First-principles data

| Compound | Space group | Theory | Remark | EA (HSE06) [eV] | Ionization energy (HSE06) [eV] |
|---|---|---|---|---|---|
| Pr3Re2O9(10-2) slab | P-1, triclinic | HSE06, as a correction to r2SCAN | 4f levels left out | 4.12 | 5.35 |